First-principles data

r2SCAN meta-GGA gives Rb3Ga4Al5 [#119] a calculated least direct gap of 0.33 eV.
r2SCAN+rVV10 gives Rb3Ga4AsBr12 [#197] a calculated least direct gap of 3.65 eV.
r2SCAN meta-GGA predicts that K2NbSbO6 [I4/mmm] has a calculated least direct gap of 2.39 eV.
r2SCAN meta-GGA gives HgSnF6 [#148] a calculated least direct gap of 3.17 eV.